With LAK on r2SCAN geometries, we obtain for Be-doped 4H-SiC (P6₃mc, 3.0×10²¹ cm⁻³, 6.25% of C sites substituted) (neutral dopants periodically arranged on quasi-cubic sites (4 Si neighbors, symmetry 3m), undoped lattice constants from r2SCAN, SOC omitted) (remark: not checked against measurements; another form is close in energy, and other methods may prefer it; the valence band edge is ill-defined) a calculated mean position of the lowest impurity band in the majority spin channel within the gap above E_VBM of 0.12 eV, a calculated bottom of the lowest majority-spin impurity band in the gap, above the valence band edge of -0.67 eV, a calculated upper band edge of the lowest majority-channel dopant band within the bandgap, referenced to the VBM of 0.93 eV, an occupied fraction of the lowest majority-spin defect band in the energy gap of 100 %, a fraction on Be of the lowest majority-spin impurity band in the gap of 25 % and a beryllium-neighbour weight of the lowest majority-spin impurity band in the gap of 33 %.
Calculations on InAlP2 (P-4m2) with C on 3.12% of the In sites (3.4×10²⁰ cm⁻³) (ordered alloy, periodic array of neutral dopants, at the undoped r2SCAN lattice, site symmetry m, no spin-orbit coupling) with LAK on r2SCAN geometries (remark: not checked against measurements; another form is close in energy, and other methods may prefer it) yield a calculated mean position of the lowest impurity band in the majority spin channel within the gap above E_VBM of 0.40 eV, a calculated bottom of the lowest majority-spin impurity band in the gap, above the valence band edge of 0.33 eV, a calculated upper band edge of the lowest majority-channel dopant band within the bandgap, referenced to the VBM of 0.44 eV, an occupied fraction of the lowest majority-spin defect band in the energy gap of 100 %, a fraction on C of the lowest majority-spin impurity band in the gap of 31 % and a carbon-neighbour weight of the lowest majority-spin impurity band in the gap of 32 %.